Relaxed structures from a DFT study of an ordered monolayer of the thiol C11H25NS (R-SH → RS* + H*, R = 11-aminoundecyl, H* on a surface anion) on bare monoclinic ZrO2(-111)

They can include metastable forms, forms that only their symmetry keeps from distorting, and reference structures, such as a clean host or a free molecule. Many lattices were held, and may come from another functional. Learned potentials proposed many of the starting structures, and made any amorphous part.

A slab (22 C, 50 H, 2 N, 24 O, 2 S and 12 Zr atoms), relaxed in rev-vdW-DF2 with the first 12 atoms held:
112
Lattice="6.3199 3.705 0 -5.6504 3.705 0 0 0 42" pbc="T T F"
O -3.968 3.232 1
O 5.032 4.147 1.446
O -1.214 4.237 1.537
Zr -2.443 2.347 1.899
O 2.582 4.364 1.926
O 1.8 2.027 2.142
Zr 3.832 2.599 2.155
Zr 0.589 0.353 2.428
Zr 0.657 3.833 2.431
O 0.226 5.848 2.948
O -0.562 2.257 3.149
O -3.377 3.098 3.498
O 3.758 2.942 4.146
O 1.04 3.9 4.525
O 0.248 0.312 4.746
Zr -0.102 5.772 5.062
Zr -0.273 2.298 5.335
O -1.389 4.169 5.285
Zr -3.366 3.561 5.516
O -2.235 1.724 5.572
Zr 2.794 3.856 5.775
O 1.803 1.863 6.113
O 1.648 5.687 6.3
O 4.578 3.004 6.647
O -0.264 2.665 7.404
O -3.043 3.608 7.722
O 2.451 3.733 7.887
Zr 1.486 1.747 8.282
Zr 4.544 3.283 8.629
Zr 2.063 5.705 8.552
O -5.384 3.835 8.739
O 0.044 5.145 8.704
Zr -1.269 3.576 8.988
O -2.225 1.583 9.198
O -2.364 5.466 9.357
O 0.47 2.665 9.953
H 0.975 3.335 10.493
S 1.915 5.315 11.122
H -0.44 5.881 11.191
H 0.611 7.33 11.176
C 0.479 6.326 11.618
H -2.71 2.711 11.779
H 1.717 1.106 11.864
H 3.042 2.269 11.905
S -1.762 3.733 11.889
C -2.977 5.041 12.361
H -0.768 1.137 13.049
H 4.118 3.825 13.062
C 0.35 6.446 13.129
C 5.126 3.929 13.507
H -0.042 5.503 13.55
H 1.356 6.581 13.567
H 0.625 2.583 13.815
H 2.051 3.614 13.805
C 2.51 1.493 13.876
C 1.631 2.696 14.26
H -3.564 4.271 14.304
H -2.142 5.314 14.337
H -1.614 2.554 14.912
H 3.214 5.321 14.93
C 5.011 4.127 15.011
H -0.292 0.484 15.448
C -2.095 1.674 15.378
H 4.543 3.238 15.474
H -0.299 4.098 15.746
C 1.502 2.887 15.778
H 1.197 5.033 15.757
H 1.027 1.993 16.224
H 2.514 2.938 16.227
C 0.715 4.137 16.191
H -3.977 3.128 16.812
H -2.459 4.027 16.808
C -2.212 1.882 16.882
H -1.197 1.909 17.325
C -2.964 3.153 17.26
H 3.609 4.711 17.338
C 0.596 4.315 17.71
H -1.171 5.571 17.69
H 0.347 6.467 17.691
H 0.093 3.432 18.145
C -0.154 5.583 18.129
H 1.609 4.331 18.156
H 0.818 0.904 18.718
H 2.341 1.792 18.709
C -3.078 3.35 18.769
H -3.583 2.474 19.216
H -2.062 3.365 19.209
C -3.818 4.626 19.163
H 3.622 3.324 19.622
H 5.141 4.215 19.564
C -0.264 5.773 19.645
C 4.646 3.348 20.042
H -0.773 4.899 20.094
H 0.75 5.789 20.089
H 0.008 2.428 20.551
H 1.567 3.267 20.609
C 1.72 1.118 20.674
C 1.001 2.413 21.038
H -4.459 3.968 21.131
H -2.919 4.827 21.124
H -2.052 2.005 21.269
C 4.58 3.591 21.551
H 2.796 4.834 21.688
C 3.876 4.907 21.918
H 5.603 3.626 21.967
H 4.072 2.745 22.054
N 0.792 2.524 22.489
H 0.461 3.462 22.735
H 1.677 2.383 22.985
N -2.292 1.65 23.302
H -1.289 1.75 23.5
H 3.652 4.661 23.954

A slab (22 C, 50 H, 2 N, 24 O, 2 S and 12 Zr atoms), relaxed in rev-vdW-DF2 with the first 12 atoms held:
112
Lattice="6.3199 3.705 0 -5.6504 3.705 0 0 0 42" pbc="T T F"
O -3.968 3.232 1
O 5.032 4.147 1.446
O -1.214 4.237 1.537
Zr -2.443 2.347 1.899
O 2.582 4.364 1.926
O 1.8 2.027 2.142
Zr 3.832 2.599 2.155
Zr 0.589 0.353 2.428
Zr 0.657 3.833 2.431
O 0.226 5.848 2.948
O -0.562 2.257 3.149
O -3.377 3.098 3.498
O 3.759 2.946 4.145
O 1.043 3.9 4.524
O 0.249 0.314 4.745
Zr -0.101 5.772 5.062
Zr -0.27 2.299 5.335
O -1.389 4.169 5.277
Zr -3.365 3.561 5.516
O -2.23 1.724 5.58
Zr 2.795 3.858 5.778
O 1.804 1.864 6.114
O 1.65 5.689 6.297
O 4.573 2.993 6.647
O -0.254 2.684 7.405
O -3.032 3.613 7.719
O 2.455 3.735 7.893
Zr 1.496 1.75 8.28
Zr 4.546 3.282 8.629
Zr 2.071 5.716 8.558
O -5.388 3.851 8.706
O 0.053 5.149 8.724
Zr -1.262 3.574 8.987
O -2.207 1.578 9.179
O -2.361 5.457 9.37
O 0.498 2.69 9.97
H 1.027 3.381 10.451
S 1.986 5.507 11.121
H -0.038 0.083 11.186
H -0.4 6.036 11.192
C 0.524 6.48 11.615
H 3.08 2.203 11.908
S -1.777 3.617 11.908
H -3.872 4.718 11.979
H -0.614 4.243 12.238
C -2.899 4.99 12.419
H -0.849 1.227 13.096
C 0.424 6.577 13.131
H 4.119 3.822 13.164
H 1.433 6.765 13.539
C 5.137 3.988 13.563
H 0.113 5.606 13.564
H 2.065 3.574 13.824
H 0.703 2.457 13.91
C -3.005 5.185 13.935
C 1.714 2.647 14.317
H -3.364 4.252 14.405
H -2 5.369 14.355
H -1.637 2.57 15.007
C 5.087 4.163 15.073
H 3.236 5.275 15.069
H -0.202 0.567 15.463
C -2.062 1.667 15.484
H 4.686 3.248 15.55
C 1.617 2.873 15.834
H -0.247 3.988 15.823
H 1.198 5.001 15.774
C 0.774 4.091 16.239
H 1.203 1.968 16.316
H 2.636 2.99 16.251
H -2.459 3.998 16.921
C -2.135 1.865 16.992
H -3.944 3.046 16.954
H -1.109 1.934 17.403
C -2.925 3.108 17.386
H 3.736 4.675 17.462
H -1.129 5.494 17.742
H 0.358 6.441 17.724
C 0.681 4.297 17.757
H 0.224 3.404 18.223
H 1.702 4.362 18.18
C -0.109 5.544 18.172
H 0.862 0.849 18.834
H 2.376 1.75 18.811
C -3.022 3.313 18.894
H -2.001 3.344 19.322
C -3.774 4.585 19.278
H -3.511 2.435 19.355
H 5.196 4.184 19.632
H 3.674 3.295 19.663
C -0.213 5.739 19.689
C 4.694 3.311 20.092
H -0.712 4.864 20.144
H 0.805 5.763 20.125
H 0.076 2.427 20.606
H 1.638 3.252 20.704
C 1.769 1.105 20.786
C 1.06 2.412 21.129
H -2.874 4.818 21.241
H -4.419 3.963 21.252
H -1.875 1.968 21.456
C 4.617 3.52 21.605
H 2.899 4.833 21.688
H 5.635 3.493 22.036
C 3.966 4.842 22.003
H 4.058 2.691 22.077
N 0.961 2.621 22.577
H 0.678 3.584 22.779
H 0.238 2.021 22.993
N 4.153 5.089 23.439
H -2.607 2.265 23.716
H 3.696 4.35 23.982

A slab (22 C, 50 H, 2 N, 24 O, 2 S and 12 Zr atoms), relaxed in rev-vdW-DF2 with the first 12 atoms held:
112
Lattice="6.3199 3.705 0 -5.6504 3.705 0 0 0 42" pbc="T T F"
O -3.968 3.232 1
O 5.032 4.147 1.446
O -1.214 4.237 1.537
Zr -2.443 2.347 1.899
O 2.582 4.364 1.926
O 1.8 2.027 2.142
Zr 3.832 2.599 2.155
Zr 0.589 0.353 2.428
Zr 0.657 3.833 2.431
O 0.226 5.848 2.948
O -0.562 2.257 3.149
O -3.377 3.098 3.498
O 3.763 2.951 4.144
O 1.05 3.912 4.528
O 0.245 0.313 4.751
Zr -0.093 5.772 5.051
O -1.394 4.168 5.239
Zr -0.279 2.313 5.35
Zr -3.364 3.571 5.513
O -2.229 1.72 5.596
Zr 2.793 3.856 5.782
O 1.788 1.869 6.107
O 1.656 5.699 6.322
O 4.562 2.939 6.638
O -0.242 2.77 7.408
O -3.02 3.645 7.693
O 2.442 3.731 7.886
Zr 1.488 1.775 8.27
Zr 2.103 5.74 8.538
Zr 4.571 3.247 8.603
O -5.379 3.854 8.679
O 0.134 5.154 8.88
O -2.146 1.513 9.018
Zr -1.304 3.593 9.043
O -2.36 5.472 9.37
O 0.419 2.666 9.976
H 0.241 2.031 10.695
S -3.262 2.735 10.934
H 0.425 0.311 11.421
H 1.911 1.308 11.427
C -4.178 4.064 11.777
H 0.663 5.294 11.919
H 3.261 2.672 12.24
H 4.798 3.533 12.179
S -0.578 4.817 12.198
C 4.273 2.7 12.677
C -4.167 4.039 13.301
H -0.298 1.555 13.395
H 1.199 2.472 13.398
H -4.627 3.106 13.675
H -3.124 4.038 13.669
C 0.728 1.561 13.815
H 2.421 4.148 14.143
H 3.923 5.068 14.136
C 4.206 2.914 14.189
C 3.436 4.18 14.583
H -0.419 6.66 14.598
H -1.919 5.736 14.656
C 0.638 1.703 15.331
H -1.126 2.947 15.27
H 0.382 3.848 15.281
C -0.119 2.97 15.73
H 0.142 0.814 15.765
H 1.656 1.722 15.766
H -3.236 2.8 16.114
C 3.329 4.353 16.102
H 1.564 5.608 16.08
H 2.832 3.465 16.536
H 4.346 4.369 16.541
C 2.576 5.614 16.531
H -2.006 4.439 17.125
C -0.256 3.172 17.236
H -0.48 5.323 17.156
C -1.005 4.455 17.599
H -0.773 2.303 17.684
H 0.751 3.19 17.699
C 2.454 5.763 18.05
H 0.707 7.041 18.026
H -4.084 4.211 18.071
H -2.854 2.053 18.5
C -4.604 3.326 18.483
H 1.939 4.877 18.465
H 2.758 2.251 18.986
H 4.295 3.114 19.017
C -1.16 4.668 19.104
C 3.757 2.255 19.463
H -1.695 3.805 19.545
H -0.159 4.67 19.576
H -0.812 1.089 19.945
H 0.734 1.934 19.959
C -4.739 3.486 19.999
C 0.197 1.074 20.4
H 1.039 6.323 20.42
H -3.733 3.466 20.462
H 1.908 3.797 20.778
H 3.468 4.627 20.872
C 3.606 2.479 20.969
C 2.892 3.788 21.301
H -2.599 5.338 21.416
H -1.052 6.187 21.454
H -0.063 3.429 21.771
C 0.086 1.274 21.91
H -1.622 2.598 21.935
C -0.569 2.598 22.294
H -0.492 0.447 22.364
H 1.093 1.238 22.367
N 2.794 4.007 22.748
H 2.474 4.959 22.942
H 2.097 3.385 23.175
N -0.435 2.834 23.736
H -0.869 3.721 24.004
H -0.921 2.097 24.257

A slab (11 C, 25 H, 1 N, 24 O, 1 S and 12 Zr atoms), relaxed in rev-vdW-DF2 with the first 12 atoms held:
74
Lattice="6.3199 3.705 0 -5.6504 3.705 0 0 0 42" pbc="T T F"
O -3.968 3.232 1
O 5.032 4.147 1.446
O -1.214 4.237 1.537
Zr -2.443 2.347 1.899
O 2.582 4.364 1.927
O 1.8 2.027 2.142
Zr 3.832 2.599 2.155
Zr 0.589 0.353 2.428
Zr 0.657 3.833 2.431
O 0.226 5.848 2.948
O -0.562 2.257 3.149
O -3.377 3.098 3.498
O 3.765 2.961 4.146
O 1.051 3.914 4.526
O 0.243 0.314 4.752
Zr -0.098 5.773 5.056
O -1.398 4.167 5.218
Zr -0.279 2.315 5.343
Zr -3.367 3.575 5.512
O -2.224 1.719 5.61
Zr 2.793 3.857 5.787
O 1.789 1.879 6.104
O 1.653 5.697 6.318
O 4.541 2.904 6.657
O -0.229 2.81 7.396
O -3.002 3.662 7.67
O 2.441 3.75 7.903
Zr 1.503 1.783 8.267
O 0.254 0.175 8.529
Zr 2.09 5.765 8.537
Zr 4.571 3.278 8.621
O -2.147 1.553 9.01
Zr -1.31 3.588 9.002
O 0.148 5.184 9.005
O -2.348 5.48 9.367
O 0.409 2.637 9.985
H 0.927 3.243 10.55
S -3.314 2.815 10.896
H 5.722 3.403 10.971
H 1.268 1.212 11.516
H 3.4 3.587 11.94
C -4.389 3.895 11.916
C 0.505 7.06 11.991
H 0.528 5.986 12.254
H -1.133 1.469 12.647
H 1.038 3.767 12.909
H -3.937 3.919 12.922
C 5.239 4.111 12.95
C 3.826 3.525 12.962
H 3.872 2.445 13.21
H 2.86 5.313 13.681
C 1.464 3.679 13.93
H -1.323 3.892 13.921
C 2.887 4.236 13.934
H 5.661 4.089 13.973
H 1.484 2.594 14.151
H 0.497 5.464 14.685
C -0.886 3.814 14.938
H -3.654 4.049 14.913
C 0.533 4.383 14.919
H 3.306 4.172 14.958
H -0.847 2.732 15.169
H -1.83 5.604 15.71
C -3.232 3.97 15.931
H 0.969 4.307 15.937
C -1.806 4.52 15.938
H -3.213 2.888 16.17
N 0.099 0.491 16.718
H 1.478 2.062 16.667
C 1.476 0.98 16.892
H 0.724 6.89 16.88
H -1.376 4.429 16.955
H -0.534 0.928 17.392
H -3.79 4.574 17.929

A slab (11 C, 25 H, 1 N, 24 O, 1 S and 12 Zr atoms), relaxed in rev-vdW-DF2 with the first 12 atoms held:
74
Lattice="6.3199 3.705 0 -5.6504 3.705 0 0 0 42" pbc="T T F"
O -3.968 3.232 1
O 5.032 4.147 1.446
O -1.214 4.237 1.537
Zr -2.443 2.347 1.899
O 2.582 4.364 1.927
O 1.8 2.027 2.142
Zr 3.832 2.599 2.155
Zr 0.589 0.353 2.428
Zr 0.657 3.833 2.431
O 0.226 5.848 2.948
O -0.562 2.257 3.149
O -3.377 3.098 3.498
O 3.767 2.973 4.144
O 1.05 3.908 4.521
O 0.246 0.319 4.748
Zr -0.1 5.773 5.059
O -1.4 4.169 5.213
Zr -0.273 2.313 5.329
Zr -3.368 3.574 5.514
O -2.215 1.725 5.622
Zr 2.794 3.863 5.785
O 1.792 1.882 6.111
O 1.654 5.693 6.296
O 4.535 2.909 6.658
O -0.21 2.851 7.386
O -2.992 3.655 7.677
O 2.466 3.767 7.914
Zr 1.53 1.783 8.276
O 0.246 0.196 8.463
Zr 4.57 3.304 8.624
Zr 2.091 5.772 8.56
Zr -1.267 3.59 8.957
O 0.134 5.216 8.975
O -2.14 1.595 9.096
O -2.334 5.471 9.363
O 0.427 2.64 9.969
H 0.95 3.145 10.623
H -0.042 0.441 10.861
S -3.72 2.736 10.983
H 3.93 3.486 11.6
H -0.013 5.419 11.646
C -5.206 3.568 11.665
C 0.128 6.296 12.306
H 0.78 0.604 12.407
H 1.601 2.984 12.525
C 4.424 3.255 12.568
H 4.573 4.239 13.05
H -2.245 5.091 12.997
H 0.552 5.903 13.247
C 3.477 2.409 13.418
H -0.676 2.704 13.466
C 2.078 3.014 13.526
H 2.155 4.088 13.782
H 1.186 1.219 14.346
H 3.909 2.293 14.432
H -3.015 2.543 14.401
C 1.168 2.31 14.532
C -0.273 2.814 14.494
H -0.285 3.895 14.721
H -1.186 1.006 15.261
H 0.945 6.089 15.32
C -2.632 2.607 15.44
C -1.193 2.092 15.478
H 1.574 2.449 15.553
H -2.638 3.682 15.701
H 2.719 4.482 16.094
C 2.747 5.551 16.374
C 1.325 6.101 16.358
H -0.788 2.21 16.501
H -4.972 3.462 16.668
H -0.533 5.641 17.133
N 0.42 5.27 17.167
H 3.142 5.592 17.409
H 0.705 5.294 18.15

A slab (11 C, 25 H, 1 N, 24 O, 1 S and 12 Zr atoms), relaxed in rev-vdW-DF2 with the first 12 atoms held:
74
Lattice="6.3199 3.705 0 -5.6504 3.705 0 0 0 42" pbc="T T F"
O -3.968 3.232 1
O 5.032 4.147 1.446
O -1.214 4.237 1.537
Zr -2.443 2.347 1.899
O 2.582 4.364 1.927
O 1.8 2.027 2.142
Zr 3.832 2.599 2.155
Zr 0.589 0.353 2.428
Zr 0.657 3.833 2.431
O 0.226 5.848 2.948
O -0.562 2.257 3.149
O -3.377 3.098 3.498
O 3.764 2.953 4.148
O 1.05 3.919 4.529
O 0.242 0.307 4.752
Zr -0.099 5.771 5.053
O -1.398 4.166 5.235
Zr -0.281 2.309 5.341
Zr -3.368 3.57 5.515
O -2.234 1.717 5.597
Zr 2.786 3.856 5.793
O 1.79 1.871 6.099
O 1.646 5.699 6.348
O 4.554 2.923 6.652
O -0.234 2.768 7.384
O -3.034 3.654 7.682
O 2.417 3.737 7.893
Zr 1.491 1.781 8.274
Zr 4.57 3.263 8.611
Zr 2.094 5.755 8.559
O -5.386 3.859 8.673
O -2.181 1.524 8.985
Zr -1.305 3.598 8.995
O 0.15 5.162 8.988
O -2.345 5.485 9.334
O 0.377 2.616 9.983
H 0.059 1.927 10.599
S -3 2.887 10.955
H 1.602 1.297 11.583
H -1.585 5.353 11.628
C -3.39 4.282 12.087
H 0.681 4.833 12.46
C -2.113 5.002 12.534
H -3.934 3.857 12.949
H -1.063 3.158 12.974
H 3.244 2.214 13.081
C -1.157 4.177 13.396
H 3.026 4.621 13.435
C 0.234 4.812 13.474
H 0.141 5.871 13.788
H 1.23 3.014 14.143
H -0.96 0.749 14.395
H -1.575 4.059 14.414
C 1.18 4.084 14.429
C 2.592 4.669 14.453
H 2.541 5.747 14.701
H 3.567 2.889 15.216
H -4.244 4.27 15.307
C 3.532 3.974 15.439
C 4.951 4.542 15.421
H 0.749 4.102 15.451
H -1.402 1.921 15.642
H 0.26 6.465 16.194
C 1.01 0.683 16.333
C 5.9 3.848 16.4
H 1.002 1.772 16.533
H 3.114 4.059 16.464
H -3.69 2.616 17.119
N -2.311 4.187 17.11
H -2.263 5.201 17.248
C -3.687 3.705 17.306
H 5.51 3.962 17.431
H -1.674 3.764 17.789
H -4.065 3.85 18.342
